ωB97M-V//ωB97X-D3(BJ) run on gaseous TiCl3Br, name: bromotrichlorotitanium finished: vertical ionization energy = 11.11 eV
ωB97M-V//ωB97X-D3(BJ) run on gaseous CrO2H2, name: dihydridodioxochromium finished: change in the cation's energy on relaxing from the neutral's geometry (the cation is rearranged) = -4.41 eV, change in the anion's energy on relaxing from the neutral's geometry = -0.53 eV
ωB97M-V//r2SCAN+rVV10 run on hydroxylated α-Al₂O₃(0001) (15.3 bridging OH per nm²) with adsorbed C₂H₆, undissociated, 0.73 molecules/nm² (remark: not checked against measurements) finished: adsorption energy (negative if bound) = -0.29 eV
ωB97M-V//ωB97X-D3(BJ) run on gas-phase dissociative electron attachment e⁻ + Co(NMe2) → Co⁻ + NMe2 (remark: not checked against measurements; a ground state's spin is unsure; spin-contaminated) finished: thermochemical threshold energy at 0 K = 1.42 eV
r2SCAN-D4//ωB97X-D3(BJ) run on the gas-phase ion-pair formation e⁻ + Mo(NtBu)2Me → Mo(NtBu)Me⁻ + NtBu⁺ (rearranged) + e⁻ (remark: not checked against measurements) finished: thermochemical threshold energy at 0 K = 10.04 eV
DFT (r2SCAN) run on amorphous InGaZnO4 of low density (5.53 g/cm³), In atom (neighbours O at 2.08, 2.10, 2.14 and 2.24 Å; nearest metal In at 3.26 Å; 2.17 Å from the defect) at an O vacancy (charge +1; the missing O was bonded to 2 In and 2 Zn; nearest metals In at 1.9 Å, In at 2.2 Å, Zn at 2.4 Å, Zn at 3.1 Å and Zn at 3.6 Å) (remark: not checked against measurements; a learned potential made the glass; this method's Ga and In couplings were 30 to 70% too small in two measured radicals; the isotropic part lacks core polarization; this form is never the stable one in HSE06) finished: isotropic ¹¹⁵In hyperfine coupling = 1097 MHz, principal ¹¹⁵In hyperfine value (smallest in size) = 1075 MHz, principal ¹¹⁵In hyperfine value (middle in size) = 1079 MHz, principal ¹¹⁵In hyperfine value (largest in size) = 1135 MHz
DFT (r2SCAN) run on interstitial O₂ in amorphous InGaZnO_x (In:Ga:Zn = 3:1:1), charge -1, as a superoxide ion, with O bonded to In at 2.31 Å, In at 2.53 Å, and O bonded to no metal (remark: a learned potential made the glass; in a larger cell the conduction band may take its electrons) finished: O-O bond length = 1.317 Å, highest harmonic wavenumber of the defect's atoms, with the host held = 1190 cm-1, mean Bader charge of that O = -0.40 e
ωB97M-V//ωB97X-D3(BJ) run on gaseous Si2Br6, name: hexabromodisilane finished: change in the cation's energy on relaxing from the neutral's geometry = -0.61 eV